Calculated properties

Compound & Method & Remark & Result \\
\hline
Ni(111) on TiO2-ended SrTiO3(001) (cubic perovskite structure) & r²SCAN+rVV10 & this method failed a lab check: a work of adhesion's change between two substrates & work of separation 1.54 J/m²; work of adhesion (at most twice the metal's surface energy) 1.54 J/m²; contact angle 112 degrees \\
copper(110) [Fm-3m]/ZnPtF6(01-12) [R-3] interface & r²SCAN+rVV10 & this method failed a lab check: work of separation & work of separation 1.39 J/m² \\
film of indium(101) on lanthanum aluminate (10−10) & r²SCAN+rVV10 & this method failed a lab check: a work of adhesion's change between two substrates & work of separation 0.690 J/m²; work of adhesion (at most twice the metal's surface energy) 0.690 J/m² \\
niobium nitride (100) [Fm-3m]/Ba2ZrS4(001) [I4/mmm] interface & r²SCAN+rVV10 & this method failed a lab check: work of separation & work of separation 0.960 J/m² \\